Simulation summary

Q: What does MS-PBEl give for BaMg2Cu (R3m) (on the lattice of BaMg2Au)?
A: The density of states within about 0.2 eV of the Fermi level is 0.679 states/eV per atom and the mean Fermi velocity is 4.915 10⁵ m/s.

Q: What does OFR2 give for NbZrGe2As2 (P4mm, no. 99)?
A: The density of states within about 0.2 eV of the Fermi level is 0.253 states/eV per atom.

Task: estimate the OFR2 result for Cr3Si (Pm-3n, no. 223) (biaxially strained by -3% in the (111) plane, cell otherwise fixed).
Answer: density of states within about 0.2 eV of the Fermi level 0.615 states/eV per atom, energy relative to the unstrained cell 44.20 meV/atom and mean in-plane stress, positive in tension -22.91 GPa

Q: What does HSE12 give for NaTl-type LiAl ((110) in-plane biaxial strain of +2.25%) (remark: doubtful: the k-mesh, or the interpolation on it, may be too coarse)?
A: The density of states within about 0.2 eV of the Fermi level is 0.109 states/eV per atom.

Task: estimate the r2SCAN meta-GGA result for LaRu3B2 (P6/mmm, no. 191).
Answer: density of states within about 0.2 eV of the Fermi level 0.641 states/eV per atom, Drude plasma energy (mean over directions) 4.569 eV, Drude plasma energy (in the basal plane) 4.227 eV, Drude plasma energy (along c) 5.186 eV, resistivity times mean free path, ρλ (mean over directions) 10.57 10⁻¹⁶ Ω m² and resistivity times mean free path, ρλ (in the basal plane) 11.70 10⁻¹⁶ Ω m²

Task: estimate the PBEsol+SOC result for ZrIrLiAl (F-43m, no. 216) (lattice parameters set to ZrIrCuAl values).
Answer: density of states within about 0.2 eV of the Fermi level 0.918 states/eV per atom

Task: estimate the PBEsol+SOC result for HfTaGaC (P-3m1, no. 164).
Answer: density of states within about 0.2 eV of the Fermi level 0.294 states/eV per atom

Q: What does r2SCAN+D3(BJ)-ATM give for B19 MoRh (+1.5% [100]/[001] shear strain)?
A: The density of states within about 0.2 eV of the Fermi level is 0.739 states/eV per atom, the mean Fermi velocity is 5.250 10⁵ m/s, the energy relative to the unstrained cell is 1.042 meV/atom and the shear stress is 1.554 GPa.

Task: estimate the HSE06 hybrid DFT result for Hf4N (Cmmm, no. 65).
Answer: density of states within about 0.2 eV of the Fermi level 0.249 states/eV per atom

Q: What does DFT-LDA give for ZnVGe (P4/nmm, no. 129)?
A: The density of states within about 0.2 eV of the Fermi level is 0.488 states/eV per atom.

Task: estimate the OFR2 result for Mg2B (P-3m1).
Answer: density of states within about 0.2 eV of the Fermi level 0.286 states/eV per atom

Task: estimate the rVV10 result for TaRh2 (Cmmm, no. 65) ((001) in-plane biaxial strain of -1.6%).
Answer: density of states within about 0.2 eV of the Fermi level 0.524 states/eV per atom